Simulation summary

a Cu_Si substitutional defect at the Σ5 (210)[001] symmetric tilt GB in NiSi$_2$ (fluorite) (substituted for Si where the boundary is most open, one solute atom per 1.30 nm² of grain boundary) was studied in r²SCAN (remark: not checked against measurements; the solute relaxes over 1 Å off that site), where its bulk-to-segregation-site energy difference for the solute, substitutional in bulk NiSi$_2$ as reference (negative = exothermic segregation) equals 0.54 eV.
Within r²SCAN on PBEsol geometries, randomly distributed substitutional Rh on W sites in cubic tungsten (W) in Im$\bar{3}$m (3.0 defects per 100 lattice sites) is found to have a rough proportion of the projected density of states (PDOS) at the Fermi energy due to tungsten of 90 % and a rough proportion of the projected density of states (PDOS) at the Fermi energy due to rhodium of 10 %.
Within r²SCAN, a Zn atom (bonded to 4 O; 3.53 Å from the defect) at interstitial H (charge -1; as H on metal; nearest metals Zn at 1.8 Å, In at 2.0 Å, Zn at 2.8 Å, Zn at 3.0 Å and In at 3.0 Å) in a-InZnO (In:Zn = 1:2) (remark: not checked against measurements; a learned potential made the glass; usually not the lowest form at this charge; without the cell's charged background, about 0.2 eV higher per unit of positive charge; with the core hole its sign may differ) is found to have an initial-state contribution to the Zn 1s binding energy shift from the average over Zn atoms in the defect-free film of 0.11 eV and a Zn 1s BE shift (initial state only, same atom, defective minus pristine) of -0.05 eV.
Within harmonic transition-state theory on rev-vdW-DF2, the reaction TaCp(CO)3* → TaCp(CO)2* + CO* on N-terminated ε-TaN(10-11) (remark: this method missed its lab check on barriers; a pose with a barely broken bond is lower; the saddle has no imaginary mode on a rigid slab; an earlier saddle may be higher) is found to have a log₁₀(k_−1/s⁻¹), reverse step, per site with θ = 1 for each reacting adsorbate, T = 300 °C of 8.0.
Within r²SCAN on HSE06 geometries, Hf on Y's site next to interstitial H in cubic Y2O3 in Ia-3 (charge -1, spin 1/2, on the Y site with 6 O at a mean 2.28 Å, about C1 symmetry, nucleus: Y with 6 O at 2.25 to 2.38 Å, 3.8 Å from the atom with the most spin) is found to have a Voronoi spin population of the atom of 0.157 electrons.
An O atom (bonded to 1 In and 3 Zn at 1.94 to 2.11 Å) in a-InZnO (In:Zn = 1:5) (quenched sample no. 3, free of defects) was studied in LAK on r²SCAN geometries (remark: such values missed their lab check; a learned potential made the glass; the sign means little, as η is near 1), where its ¹⁷O C_Q equals -2.03 MHz.
the reactant complex of the gas-phase protolysis YCl3 + (CH3)2NNH2 → Y(CH3N(CH3)NH)Cl2 + HCl (singlet) was studied in r²SCAN-D4//ωB97X-D3(BJ) (remark: not checked against measurements), where its enthalpy relative to the separated reactants at 298 K equals -173.7 kJ mol⁻¹.
Within r²SCAN, Pr-doped tetragonal (P42/nmc) ZrO$_2$ with Pr on 18.8% of cation sites and compensating vacancies on 4.69% of O sites (zero pressure, one Zr$_{26}$Pr$_6$O$_{61}$ SQS) (remark: the same calculation in r2SCAN+rVV10 missed its lab check; the tetragonal cell is distorted, and is tetragonal only on average; nearer to cubic than to tetragonal) is found to have a total energy relative to monoclinic of -81.0 meV per formula unit.
Within HISS, the vacancy-calcium pair (v$_\text{O}$–Ca$_\text{Hf}$) in monoclinic hafnium oxide (O site with 3 Hf ligands, mean bond length 2.08 Å, net spin moment 1 μB when the charge is +1 and 0 μB when it is 0) (remark: one charge is never the lowest (negative U); this method missed its lab check) is found to have a (0/+) defect level above the top of the valence band of 1.11 eV and a donor ionization energy (0/+) of 5.46 eV.
CH3CH(CH3)NCHCH3 adsorbed on Al-terminated NiAl(100) was studied in rev-vdW-DF2, where its minimum adsorbate–surface C–Al distance equals 2.09 Å, its minimum adsorbate–surface N–Al distance equals 1.98 Å, its C-C bond length of the adsorbed species equals 1.53 Å and its maximum C-N bond length within the adsorbate equals 1.52 Å.
Within RPBE//rev-vdW-DF2, RhCl3 adsorbed on Si-terminated MnP-type RhSi(011) (axes b < a < c) precovered with 15.2 H per nm² (1.58 nm² cell) (remark: the same calculation in rev-vdW-DF2 missed its lab check on clean surfaces; an adsorbed state may be short-lived) is found to have a chemisorption or physisorption energy (negative if bound) of -2.37 eV.
An O atom (bonded to 1 In and 2 Ga; 3.96 Å from the defect) at an O vacancy (charge +2; the missing O was bonded to 3 In and 1 Ga; nearest metals In at 2.1 Å, Ga at 2.2 Å, In at 2.3 Å, In at 2.6 Å and Ga at 3.4 Å) in a-InGaO (In:Ga = 1:1) was studied in LAK on r²SCAN geometries (remark: such values missed their lab check; a learned potential made the glass), where its ¹⁷O C_Q equals -2.40 MHz.